Computed values

Formula  System  Theory  Remark  Mean length of the Bi atom's bonds to the host (in the top atomic layer) [Å]  Mean length of the Bi atom's bonds to the host (in the second atomic layer) [Å]  Mean length of the Bi atom's bonds to the host (in the third atomic layer) [Å]  Mean length of the Bi atom's bonds to the host (in the fourth atomic layer) [Å]  Mean length of the Bi atom's bonds to the host (in the sixth atomic layer) [Å]  Mean length of the Bi atom's bonds to the host (in the top atomic layer, without that site's Cl) [Å]
Cl-covered Ge(110)  neutral Bi atom on Ge's site, 1.36 nm² slab cell  r²SCAN+rVV10  includes the strain of a crowded layer  2.81  2.77  2.73  2.72  2.71  2.71